At the DD-PBE0 on HSE06 geometries level, the (In_Si + In_Si) complex in c-Si (charge -1, spin 1/2, about D3d symmetry, nucleus: Si with 3 Si at 2.33 to 2.34 Å and 1 In at 2.51 Å, 2.51 Å from the atom with the most spin, mean of 6 alike) (remark: the isotropic part lacks core polarization) shows a ²⁹Si a_iso of -3.35 MHz and an axial component b of the ²⁹Si hyperfine tensor (A∥ = a + 2b) of -3.01 MHz.